DFT results

V_As defect in the vicinity of the interface between Al2O3 and the Ga-terminated (001) surface of GaAs, 7.6 Å into the GaAs from interface 1, the upper cation-terminated (001) face of GaAs against Al2O3, site bonded to 4 Ga; HSE06 (remark: one site in one model; the defect moves or rebonds away from this site); net spin magnetic moment in charge state -3 0.00 μB; closest Ga–Ga distance across the vacancy at charge -3 2.41 Å